First-principles data

At the RPBE level, a single cobalt adatom on cobalt (0001) with antimony on a quarter of the top-layer lattice sites (remark: the adatom is metastable, as it's lower once it enters or rearranges the surface; the added element's arrangement is assumed) shows an adatom–Co bond length (shortest) at the most stable site of 2.31 Å, a zad − z_top(clean) at the lowest-energy site of 0.79 Å, a Bader charge in the most favourable adsorption site of 0.08 e and an adatom local spin magnetic moment, magnitude, by Hirshfeld analysis at the energetically most favourable site of 1.97 μB.